Within r2SCAN meta-GGA, Mg at the Σ11 (113)[1-10] symmetric tilt grain boundary in bcc Mo (substituting for Mo 2.7 Å from the boundary plane, one solute atom per 0.99 nm²) (remark: this method missed its lab check) is found to have an impurity segregation energy with respect to the substitutional position in bulk Mo (negative = attractive) of -0.20 eV.